First-principles data

We ran DFT-r2SCAN on CaZnTe2 in No. 162 and found that its calculated bandgap energy is 0.00 eV.